Calculated properties

compound; space group; system; functional; remark; result
single Nb atom inserted into an amorphous SiN:H network with 20 at.% H; -; Fermi energy at midgap; DD-PBE0 on r²SCAN geometries; "not checked against measurements; the glass is a bond-switching model; no lower charge was tried"; energetically favoured charge state 1 e
an extra W atom in organosilicate glass (SiCOH) with one methyl group to three Si; -; Fermi level at mid-gap; r²SCAN; "not checked against measurements; the glass is a bond-switching model; a higher charge may be more stable; no lower charge was tried"; energetically favoured charge state 0.00 e
extra Y atom in fluorosilicate glass (SiOF) with 7% F; -; Fermi energy at midgap; r²SCAN+rVV10 on r²SCAN geometries; "not checked against measurements; the glass is a bond-switching model"; energetically favoured charge state 1 e
an extra Mo atom in amorphous MgAl2O4; -; Fermi level at mid-gap; r²SCAN; "not checked against measurements; a learned potential made the glass; a higher charge may be more stable"; energetically favoured charge state 3 e
one Ni interstitial in hydrogenated amorphous silicon carbide, a-SiC:H, at 42% H; -; Fermi energy at midgap; PBEsol on r²SCAN geometries; "not checked against measurements; the glass is a bond-switching model"; energetically favoured charge state 0.00 e
Ru_i in amorphous ZrSiO4; -; Fermi energy at midgap; r²SCAN; "not checked against measurements; a learned potential made the glass"; energetically favoured charge state 1 e
La_i in amorphous WO3; -; Fermi energy at midgap; r²SCAN+rVV10 on r²SCAN geometries; "not checked against measurements; a learned potential made the glass"; energetically favoured charge state 3 e
Hf_i in amorphous Si3N4; -; Fermi energy at midgap; HSE06 on r²SCAN geometries; "not checked against measurements; a learned potential made the glass; no lower charge was tried; the guest binds to a flaw of the glass in some cells"; energetically favoured charge state 0.00 e
extra Mn atom in organosilicate glass (SiCOH), CH2 bridge fraction 25%; -; Fermi energy at midgap; PBEsol on r²SCAN geometries; "not checked against measurements; the glass is a bond-switching model; no lower charge was tried"; energetically favoured charge state 0.00 e
SiC; P63mc; substitutional Ga on the Si site at the Si-core 90° Shockley partial in the basal plane, 4H polytype, Burgers vector 1/3⟨1-100⟩, line along ⟨11-20⟩, glide plane (0001), core structure: glide set, with the single-period reconstruction, one defect per 12.3 Å of line; HSE06 on r²SCAN geometries; not checked against measurements; "ground-state charge of the core-segregated defect with EF at the middle of the band gap -1 e; thermodynamically stable defect charge state in bulk, midgap Fermi level -1 e; Fermi level above the bulk VBM at which the defect at the core changes between charge states +1 and -1 1.47 eV; (0/-1) transition level above the bulk valence band maximum for the defect in bulk material 0.17 eV"
AlAs; F-43m; As_Al substitutional defect at a 30° Shockley partial with Al core, Burgers vector 1/6⟨112⟩, line along ⟨110⟩, glide plane (111), core structure: glide set, with its core atoms paired along the line, one defect per 16.1 Å of line; HSE06 on r²SCAN geometries; not checked against measurements; "ground-state charge of the core-segregated defect with EF at the middle of the band gap 2 e; thermodynamically stable defect charge state in bulk, midgap Fermi level 1 e; (+2/+1) transition level above the bulk valence band maximum for the defect in bulk material 0.69 eV; (+1/0) transition level above the bulk valence band maximum for the defect in bulk material 1.13 eV"
Ca_i in amorphous In2O3; -; Fermi energy at midgap; r²SCAN+rVV10 on r²SCAN geometries; "not checked against measurements; a learned potential made the glass"; energetically favoured charge state 2 e